Zn_Hf near the a-HfO2/a-InGaZn4O7 interface (5-coordinated site (all O) in amorphous HfO2, 1.0 Å away from interface 1) was studied in TASK (remark: one site in one model; shallow levels aren't counted), where its thermodynamically stable charge state with E_F at the valence band maximum of amorphous InGaZn4O7 equals 2 e and its stable charge state with the Fermi level at the conduction band minimum of a-InGaZn4O7 equals -2 e.

Within HISS, V_O + H near the interface of a-Al2O3 on a-InGaZn4O7 (in the amorphous InGaZn4O7, 2.2 Å away from interface 1) (remark: one site in one model; shallow levels aren't counted; the passivant doesn't stay bonded at the defect; includes a wider rearrangement of the stack; its depth differs with its charge) is found to have a thermodynamically stable charge state with E_F at the valence band maximum of amorphous InGaZn4O7 of 3 e and a stable charge state with the Fermi level at the conduction band minimum of a-InGaZn4O7 of 1 e.